First-principles data

With r2SCAN, we obtain for Ga3GeSr (space group #107) an elastic stiffness constant C11 of 72.1 GPa, an elastic stiffness constant C12 of 63.8 GPa, an elastic stiffness constant C13 of 34.4 GPa, an elastic stiffness constant C33 of 105 GPa, an elastic stiffness constant C44 of 42.6 GPa and an elastic stiffness constant C66 of 25.8 GPa.

With r2SCAN+rVV10, we obtain for CeNa2Se4Tl (space group #10) an E_form of -1.3 eV atom⁻¹.

With r2SCAN, we obtain for NSY2 (space group #166) (remark: metallic, and in good metals electrons carry most of the heat) a bulk-to-shear modulus ratio of 1.49, a longitudinal wave speed cL of 6.74 km s⁻¹, a speed of sound (transverse waves) of 4.01 km s⁻¹, a Debye-averaged speed of sound of 4.44 km s⁻¹, a ΘD of 507 K and a κL,min of 1.2 W/(m·K).

With r2SCAN, we obtain for Ga2InTi6 (space group #136) a maximum sphere-projected spin moment of 0.83 μ_B and an energy by which the best altermagnetic configuration is favored over the best non-altermagnetic one of -9.8 meV per magnetic atom.

With r2SCAN+rVV10, we obtain for BaAu2InSe4 (space group I222) a volume of 27 Å³/atom.

Calculations on Ra2HIO6 (space group Cm) with r2SCAN yield an effective mass of electrons of 0.57 mₑ.

With HSE06, we obtain for CuF6MgNi (space group #102) a calculated bandgap of 4.2 eV.

Calculations on Na2PbCl6 (space group R-3) with r2SCAN+rVV10 yield an energy separation between the two highest valence bands of 0.07 eV.

With r2SCAN, we obtain for C4HfTa5 (space group #12) a volume of 13 Å³/atom.

With r2SCAN+rVV10 shifted to the HSE06 gap, we obtain for C26H22N6 (space group #2) a refractive index extrapolated to infinite wavelength of 1.91, an electronic contribution to the dielectric constant of 3.66, a RI at 589 nm of 2.03, a static electronic birefringence of 0.410, an optical birefringence at 589 nm of 0.549 and an Abbe no. of 7.6.

Calculations on NaZnSb (space group P4/nmm) with r2SCAN yield a perceptual lightness L* of 72, a colour parameter a* of -2, a b* value of -5 and a CIE 1976 a,b chroma of 5.

With r2SCAN+rVV10, we obtain for C10H10Cl2N2O4 (space group #14) an average net Bader charge per C atom of 0.53 e, an average net Bader charge per H atom of 0.29 e, an average net Bader charge per O atom of -1.25 e, an average net Bader charge per N atom of -1.32 e and an average net Bader charge per Cl atom of -0.25 e.

Calculations on BaYCuSi3 (space group Fmmm) with r2SCAN yield a shortest Cu–Si bond length of 2.30 Å, a dNN(Si–Si) of 2.32 Å, a shortest Y–Si bond length of 3.12 Å and a shortest Ba–Cu bond length of 3.27 Å.

Calculations on TiV(PO4)3 (space group R3c) with r2SCAN yield a number of electrons in occupied 2p states per O atom of 4.9 and a VBM-referenced center of mass of the occupied O 2p partial DOS of -3.02 eV.

Calculations on Ca2PdCl8 (space group C2/m) with r2SCAN+rVV10 yield an effective mass of electrons of 1.30 mₑ.

With r2SCAN+rVV10, we obtain for Nb3SeBr7 (space group P3m1) an E_form of -1.2 eV atom⁻¹.